| crystal | system | theory | remark | passivation reaction energy (negative if exothermic) exchanging atoms with O2 molecules and grey As (Fermi level at mid-gap of In0.5Ga0.5As) [eV] |
|---|---|---|---|---|
| As dangling bond (backed by two Ga and one In) with O in place of the As near the interface of Al2O3 on In0.5Ga0.5As(110) | 0.6 Å below interface 1 on the In$_{0.5}$Ga$_{0.5}$As side, top Al$_{2}$O$_{3}$/In$_{0.5}$Ga$_{0.5}$As(110) interface | HSE06 | one site in one model; the defect moves or rebonds away from this site; not checked against measurements | -1.42 |